Computed values

With PET-OMat-S (machine-learned potential), we obtain for Ni3Zn3Si (R-3m) a formation energy of -0.24 eV per atom. Calculations on SnPb<sub>2</sub>STe<sub>2</sub> (P3m1, #156) ((0001)-plane biaxial strain: -1.6%) with vdW-DF3-opt2 yield an energy relative to the unstrained cell of 3.508 meV/atom and a mean in-plane stress, positive in tension of -1.116 GPa. Calculations on CdGe<sub>2</sub>Cl<sub>6</sub> (C2/m, #12) with LDA yield a volume of 23.2 Å³ per atom. Calculations on Rb<sub>3</sub>KCl<sub>4</sub>F<sub>4</sub> (Amm2, #38) with HSE06 yield a mean distance from K to its 5 nearest neighbours of 2.768 Å.